Calculated properties

Within r2SCAN+SOC, a neutral interstitial Cu atom (Cu_{i}) in rhombohedral Al1 Ga1 Sb2 (R3m, #160) (32 atoms per supercell, pure elements as reference) (remark: doubtful: it includes the strain energy of another functional's geometry) is found to have an E_f of 1.73 eV.
A neutral Ga self-interstitial (Ga_{i}) in hexagonal Fe2 Ga9 La1 (P6/mmm, #191) (24 atoms per supercell) was studied in vdW-DF-C09, where its density of states within about 0.4 eV of the Fermi energy equals 0.354 states/eV per atom.
tetragonal Si6 V1 W2 (I4/mmm, #139) was studied in GGA-PBEsol, where its density of states within about 0.2 eV of the Fermi energy equals 0.272 states/eV per atom, its shear modulus (VRH average) equals 179.1 GPa, its Young's modulus E in the Hill approximation equals 421.0 GPa, its elastic stiffness constant C11 equals 364.4 GPa, its elastic stiffness constant C12 equals 157.3 GPa and its elastic stiffness constant C13 equals 99.09 GPa.
A Ca atom occupying a Mg lattice site (Ca_{Mg}) (next to 1 Al, 3 Mg and 12 Zn) in rhombohedral Al1 Mg3 Zn8 (R3m, #160) (16.7% Ca substitution) was studied in HSE, where its density of states within about 0.4 eV of the Fermi energy equals 0.288 states/eV per atom.
Within PET-OMat-S (machine-learned potential), Hf4Cr3C2N5 (R3m) is found to have an elastic stiffness constant C44 of 75.61 GPa and a VRH Poisson's ratio of 0.287.
orthorhombic C1 V3 (Cmcm, #63) was studied in r²SCAN, where its a equals 2.978 angstrom, its b-axis length equals 8.471 angstrom and its unit cell dimension c equals 6.799 angstrom.
A neutral C-on-Cd antisite (C_{Cd}) in rhombohedral C2 Cd1 Co1 O6 (R-3, #148) (40 atoms per supercell, pure elements as reference) was studied in GGA-PBEsol, where its E_f equals 6.74 eV.
An As atom occupying a S lattice site (As_{S}) in tetragonal Ag2 Cu1 S4 Sn1 (I-4, #82) (6.25% As substitution) was studied in r²SCAN, where its a equals 5.712 angstrom, its unit cell dimension c equals 10.94 angstrom, its mean distance between the dopant and its 4 nearest neighbours equals 2.516 angstrom and its volume change per atom equals 0.574 %.
An atomically thin sheet of rhombohedral As1 Sn1 (R3m, #160) (1L) was studied in r2SCAN+D3(BJ), where its calculated band gap equals 1.53 eV.
Within HSE, a (010)-oriented orthorhombic In2 Pd1 surface (Fddd, #70) (9.8 Å thin film) is found to have a density of states within about 0.2 eV of the Fermi energy of 0.303 states/eV per atom.
A thin (100)-oriented layer of Pd3 W1 (film thickness ca. 9 Å, {0001} surface in the underlying hexagonal setting, Au substitution at the outermost Pd positions) was studied in HSE, where its work function equals 5.20 eV.
An atomically thin sheet of monoclinic I1 Rh1 Se1 (P21/m, #11) (1L) was studied in LDA, where its energy of cleavage equals 0.16 J m⁻².
The (110) surface of SrCaPtAu (F-43m) (7.6 Å film) was studied in r2SCAN+rVV10, where its calculated band gap equals 0.00 eV.
Within PET-OMat-S (machine-learned potential), a Mn atom occupying a Ti lattice site (Mn_{Ti}) in tetragonal Co12 Nb1 Ta1 Ti2 (P4/mmm, #123) (1 of 4 replaced) is found to have a ΔE_sub of 1.38 eV.
Within optPBE-vdW, a (110) film of Cr3Pd2 (about 8 Å thick, with Ta for the outermost Cr) is found to have a density of states within about 0.2 eV of the Fermi energy of 1.130 states/eV per atom, a spin polarisation near the Fermi level of -4.69 % and a maximum spin magnetic moment on a single atom of 0.467 μB.
a (110)-oriented cubic Ag2 In1 Zr1 surface (Fm-3m, #225) (9.5 Å thin film) was studied in HISS, where its density of states within about 0.2 eV of the Fermi energy equals 0.502 states/eV per atom.
An As atom occupying a P lattice site (As_{P}) in orthorhombic Ag2 O4 P1 (Fddd, #70) (1 of 6 replaced) was studied in GGA-PBEsol, where its a equals 5.459 angstrom, its b-axis length equals 11.26 angstrom, its unit cell dimension c equals 11.89 angstrom, its mean distance between the dopant and its 4 nearest neighbours equals 1.707 angstrom and its volume change per atom equals -0.407 %.
A neutral interstitial C atom (C_{i}) in trigonal As2 Au1 Ti6 (P31m, #157) (27 atoms per supercell, pure elements as reference) was studied in r2SCAN+SOC (remark: doubtful: it includes the strain energy of another functional's geometry), where its E_f equals 0.77 eV.
A Ca atom occupying a Mg lattice site (Ca_{Mg}) in tetragonal Mg1 Mo1 Rh2 (P4/mmm, #123) (1 of 8 replaced) was studied in r²SCAN, where its ΔE_sub equals 1.23 eV.
a (110)-oriented tetragonal Al1 C1 Nb1 surface (P4/nmm, #129) (11.1 Å thin film) was studied in r²SCAN, where its surface energy per unit area equals 1.24 J m⁻².
A neutral Ga-on-Al antisite (Ga_{Al}) (next to 2 As and 2 P) in monoclinic Al2 As1 Ga2 P3 (Pm, #6) (32 atoms per supercell, pure elements as reference) was studied in SevenNet-l3i5+D3(BJ) (machine-learned potential), where its E_f equals 0.32 eV.
Within BLYP, the (100) surface of matlockite-type BaFI (P4/nmm) (6.9 Å film) is found to have an ionization potential of 4.56 eV.
Within r2SCAN+rVV10, monoclinic Mo1 Pt2 S12 Sn2 W1 (C2, #5) is found to have a crystal density of 5.646 g cm⁻³, an average nearest-neighbor distance ⟨d_NN⟩ of 2.423 angstrom, an a of 12.82 angstrom, a b-axis length of 10.85 angstrom, a unit cell dimension c of 6.262 angstrom and a ∠(a, c) of the conventional cell of 119.2 deg.
Within HSE, Bi substituting for P (site 4 of 8) in Ta3Nb5P8 (Cm) (1 in 16) is found to have a ΔE_sub of 4.25 eV.